Ba24Ir(BO3)8P7 (P3m1), (10-13) surface by r²SCAN (remark: may be polar) -> surface energy 0.67 J/m^2
tetragonal Nb4 O5 (P4<sub>2</sub>/nmc, #137), v<sub>O</sub><sup>0</sup> center, at the O-rich extreme by r²SCAN -> E<sub>form</sub> 4.52 eV
Co6Zn2N (Fm-3m) by r²SCAN (remark: the magnetic order is undecided) -> net spin moment 0.00 μB per atom
AcNiIrInGa (P4/nmm) by r²SCAN -> density 10.84 g/cm^3, decomposition energy (negative if stable) 9 meV per atom, cohesion energy 4.71 eV/atom, density of states at the Fermi level 0.50 per eV per atom
hexagonal O1 Ti3 (P6<sub>3</sub>/mmc, #194), (0001) face by r²SCAN -> surface energy 1.71 J/m^2
cubic Ca3 Sn1 Te4 (Pm-3m, #221), v<sub>Ca</sub><sup>0</sup> center, at the Ca-rich extreme by r²SCAN -> E<sub>form</sub> 3.84 eV
trigonal Ge2 Te5 Zn2 (P-3m1, #164), (01-11) face by r2SCAN+rVV10 -> surface energy 0.35 J/m^2
monoclinic Ca1 O8 V4 (Cm, #8) by r2SCAN+U -> modulus of elasticity in shear 38 GPa, tensile modulus 96 GPa
monoclinic Bi8 Cu7 S15 (Pm, #6) by r²SCAN -> density 6.14 g/cm^3, decomposition energy (negative if stable) 67 meV per atom, cohesion energy 3.29 eV/atom, density of states at the Fermi level 0.14 per eV per atom
monoclinic Ca3 Li4 N6 Si2 (C2/m, #12) by r²SCAN -> density 2.86 g/cm^3, cohesion energy 4.53 eV/atom
orthorhombic O4 Sr1 Tm2 (Cmcm, #63), (110) face by r²SCAN -> surface energy 1.29 J/m^2
orthorhombic Ba3 Cs1 Ir1 O13 Rb1 Ta3 (Cmcm, #63) by HSE06 -> theoretical band gap 1.20 eV
cubic CsSnCl<sub>3</sub> (Pm-3m, #221) by r²SCAN -> formation energy -1.64 eV/atom
orthorhombic Ag2 Ba1 Ge1 S4 (Ama2, #40), (001) face by r2SCAN+rVV10 -> surface energy 0.67 J/m^2
Al23GeB8N32 (P1) by r²SCAN -> cell volume per atom 9.7 Å^3/atom
tetragonal Au1 Ge1 Li2 Te4 (I-42m, #121) by r2SCAN+rVV10 -> formation energy -0.37 eV/atom